compound & symmetry & case & functional & remark & result \\
\hline
electron-attachment-induced SiH3 loss from gas-phase Si(SiH3)3 giving Si(SiH3)2⁻ & - & - & B2GP-PLYP-D3(BJ)//ωB97X-D3(BJ) & not checked against measurements & thermodynamic threshold (T = 0 K) 0.72 eV \\
H-terminated Si(100)-(2×1), one H per dimer atom & - & etch step (*O)(*Si)(*SiH)SiH + HCl(g) → (*O)(*Si)SiHCl + *SiH2 (HCl breaking the Si-Si dimer bond; O inserted in one of its back bonds), cell area 1.18 nm² & rev-vdW-DF2//r²SCAN+rVV10 & r2SCAN+rVV10 missed its lab check on barriers & forward activation barrier starting from the adsorbed reactant 1.44 eV; apparent activation barrier relative to the separated reactants 1.14 eV; reverse activation energy 2.32 eV \\
bare Co(0001) surface & - & reaction MoCl5 → MoCl4* + Cl* at a full inhibitor layer of acetylacetone (enol) (bound by Hacac → C5H7O2* + ½ H2; 2.7 per nm²), supercell area of 1.47 nm² & rev-vdW-DF2//r²SCAN+rVV10 & not checked against measurements; a product has no bond to the surface, and might desorb & final-state energy with products adsorbed, relative to reactants at infinite separation -1.13 eV \\
the gas-phase dissociative ionization e⁻ + Mo(EtCp)(CO) → Mo(CO) + EtCp⁺ + 2 e⁻ & - & - & B2GP-PLYP-D3(BJ)//ωB97X-D3(BJ) & not checked against measurements; spin-contaminated; a ground state's spin is unsure & thermodynamic threshold (T = 0 K) 12.41 eV \\
gaseous MoO2F & - & name: fluorodioxomolybdenum & ωB97X-D3(BJ) & - & harmonic vibrational wavenumber (mode 1 of 6, in increasing order) 139 cm⁻¹; harmonic vibrational wavenumber (mode 2 of 6, in increasing order) 220 cm⁻¹; harmonic vibrational wavenumber (mode 3 of 6, in increasing order) 347 cm⁻¹; harmonic vibrational wavenumber (mode 4 of 6, in increasing order) 693 cm⁻¹; harmonic vibrational wavenumber (mode 5 of 6, in increasing order) 1038 cm⁻¹; harmonic vibrational wavenumber (mode 6 of 6, in increasing order) 1091 cm⁻¹ \\
gas-phase reaction ReI4 → ReI3 + I & - & - & a collision-limit estimate on CCSD(T)//PBE0-D3(BJ) & not checked against measurements; a ground state's spin is unsure & upper bound on log10(k∞/s⁻¹) at 200 °C -5.0; upper bound on log10(k∞/s⁻¹) at 300 °C -1.1; upper bound on log10(k∞/s⁻¹) at 400 °C 1.7 \\
the gas-phase dissociative electron attachment e⁻ + Ru(EtCp)Et(CO)2 → Ru(EtCp)(CO)2⁻ + C2H5 & - & - & ωB97M-V//ωB97X-D3(BJ) & not checked against measurements & thermodynamic threshold (T = 0 K) 0.51 eV \\
N2H4* + F* → NH2NH* + HF* on Mo(110) predosed to 10.7 F per nm² & - & A = 1.12 nm² & RPBE//rev-vdW-DF2 & the layer has a lower arrangement that the search missed; the layer rearranges into a higher form than its reference, and a lower one may exist & ETS(covered) − ETS(clean), both relative to the gas phase 0.44 eV \\
reaction GaH2(PH3)(g) → GaH2(g) + PH3(g) & - & - & PBE0-D3(BJ)//ωB97X-D3(BJ) & not checked against measurements & bond strength (BDE, 0 K) 0.55 eV \\
oxygen vacancy in amorphous gallium–zinc oxide (Ga:Zn atomic ratio 1:1) & - & 162-atom supercell, sample 3 & DD-PBE0 + transition-state theory with r²SCAN prefactors & a learned potential made the glass; not checked against measurements & log10 diffusion coefficient (cm²/s) of the defect with charge +2 at T = 100 °C -22.2; log10 diffusion coefficient (cm²/s) of the defect with charge +2 at T = 200 °C -17.4; log10 diffusion coefficient (cm²/s) of the defect with charge +2 at T = 300 °C -14.3; log10 diffusion coefficient (cm²/s) of the defect with charge +2 at T = 400 °C -12.2 \\
t-zirconia & - & Cd_Zr & r²SCAN & this charge state isn't settled & nearest-neighbor Cd-O distance (charge state +2) 2.25 Å; Cd off-site displacement, q = +2 0.04 Å \\
a rearranged form of bare monoclinic HfO2(001), after adsorbing 8.5 HBr per nm² & - & 1.05 nm² cell & r²SCAN+rVV10 & a rebuilt layer, which a real surface needn't reach; from a provisional projection & pre-modification mean ICOHP of the back bonds to O that survive, at surface Hf that becomes bonded to 1 added Br -5.13 eV; back-bond strength as mean ICOHP after modification, intact Hf–O bonds of surface Hf bonded to 1 added Br -4.54 eV \\
rhombohedral Ta-Be compound Ta2Be17 & #166 & at the r2SCAN equilibrium geometry & HSE & - & ballistic conductance per unit area across the (0001) plane 0.505 ×10¹⁵ S/m²; ballistic conductance per unit area across the (10-10) plane 0.468 ×10¹⁵ S/m²; ballistic conductance per unit area across the (11-20) plane 0.465 ×10¹⁵ S/m²; ballistic conductance per unit area across the (10-11) plane 0.482 ×10¹⁵ S/m² \\
cubic nickel monoaluminide (NiAl) & #221 & Ni vacancy at the antiphase boundary on (110), fault vector 1/2[1-11], slid laterally off the ideal configuration & r²SCAN & not checked against measurements; the reference site may not be converged & ΔE_seg (site adjacent to the fault plane, nearest position, negative = segregation favored) 0.390 eV; ΔE_seg (most favorable site near the fault, negative = segregation favored) -0.041 eV \\
wurtzite AlN doped with 16.7% Lu on the cation sites & - & film orientation (0001), +3% biaxial strain, Al40Lu8N48 simulation cell, one quasi-random structure & r²SCAN+rVV10 & - & ρ 4.697 g/cm3; effective polar-mode frequency perpendicular to the c-axis 581 cm⁻¹; effective polar phonon frequency (∥ c) 500 cm⁻¹ \\
a-InGaZnO4 (low density, 4.75 g/cc) & - & 10 O atoms (those within 4 Å of the defect) at an O vacancy (charge 0; the missing O was bonded to 2 In and 1 Ga; nearest metals Ga at 1.9 Å, In at 1.9 Å, In at 2.4 Å, Zn at 3.3 Å and Zn at 3.4 Å) & r²SCAN & not checked against measurements; a learned potential made the glass; the structure isn't a minimum in HSE06 & initial-state ⟨EB(defect) − EB(no defect)⟩ for the O 1s level of the same atoms 0.07 eV \\
Co at the Σ13 (320)[001] symmetric tilt grain boundary in fcc Cu & - & substituting for Cu, 4.34 solute atoms per nm² & LDA + Landauer transport & the same calculation in r2SCAN missed its lab check on pure metals' clean boundaries; the solute hardly binds there; the solute's site lies off the boundary plane; the functionals differ widely on the added resistance; what a magnetic solute adds depends strongly on the functional; may not be converged & ΔγGB (specific resistance change from the clean GB) 0.29 fΩ m²; specific resistance 0.404 fΩ m²; average electron reflection coefficient 32.0 %; area-normalised Landauer conductance, G/A 0.7932 ×10¹⁵ S/m² \\
orthorhombic iridium germanide IrGe & #62 & r2SCAN cell and atomic positions, with c > a > b & LAK + Boltzmann transport with a constant mean free path & the same calculation in r2SCAN missed its lab check; so anisotropic that a polycrystal's value can lie far from the mean & 295 K Hall concentration (unsigned, from the mean Hall coefficient) 3.68 ×10²² cm⁻³; Hall mobility per nm of mean free path at 295 K 1.51 cm² V⁻¹ s⁻¹ \\
H-covered GaN(0001)-(2×2) surface with N adatoms & - & reaction GaH(g) → GaH* (adsorption of a growth species), surface supercell of 1.05 nm² & r²SCAN+rVV10 & not checked against measurements; a bond of the slab itself opens & adsorption energy (negative values indicate binding) -2.60 eV \\
amorphous indium gallium oxide with an atomic In:Ga ratio of 1:1 & - & O atom (bonded to 3 In and 1 Ga; 3.37 Å from the defect) at an O vacancy (charge 0; the missing O was bonded to 3 In; nearest metals In at 1.7 Å, In at 1.9 Å, In at 2.6 Å, Ga at 3.4 Å and Ga at 3.5 Å) & HSE06 on r²SCAN geometries & such values missed their lab check; a learned potential made the glass; the sign means little, as η is near 1 & ¹⁷O NMR quadrupolar coupling parameter C_Q -2.57 MHz \\
zircon-type ZrSiO4 & - & Al_Si & DD-RSH-CAM & a lower state may be missing; the carriers may be the host's own; a charge may not be stable; this method missed its lab check & trap level Et − Ev (+1/0) 0.45 eV; donor ionization energy (+1/0) 7.53 eV \\
a-Si3N4 with an areal density of 4.3 per nm² for NH2 and 4.3 per nm² for NH & - & reaction N-H* + Ru(EtCp)(dmpd) → N-Ru(dmpd)* + EtCpH (Ru(EtCp)(dmpd) = (2,4-dimethylpentadienyl)(ethylcyclopentadienyl)ruthenium) at a full inhibitor layer of butanal (bound by butanal → C4H8O*; 0.9 per nm²), supercell area of 1.16 nm² & HSE06-D3(BJ)//r²SCAN+rVV10 & not checked against measurements; its edge-sharing tetrahedra may be unusually reactive; one patch of a glass that a learned potential made; the slab has a lower form & ΔETS (vs. separated reactants) 1.17 eV; change in transition-state energy on inhibition, inhibited minus uninhibited, most favourable site on each surface -0.03 eV; final-state energy with products adsorbed, relative to reactants at infinite separation 0.54 eV; ΔEr for non-interacting reactants going to non-interacting products 1.90 eV \\
one Mo adatom on free-standing monolayer h-BN with a four-atom hole (one N and its three neighbours) whose 6 rim atoms each carry one H & - & - & HSE06+rVV10 on r²SCAN+rVV10 geometries & not checked against measurements; assumes that the spin changes freely & through-sheet diffusion barrier from where the atom lands 1.90 eV \\
adsorbed HCOOH on Rh(111) (cyclopentadienyl precoverage 1.9 nm⁻²) & - & A = 1.57 nm² & r²SCAN+rVV10//rev-vdW-DF2 & the same calculation in rev-vdW-DF2 missed its lab check on clean surfaces; an adsorbed state may be short-lived; the slab's lower magnetic state isn't used & adsorption energy ΔE_ads (exothermic negative) -0.84 eV \\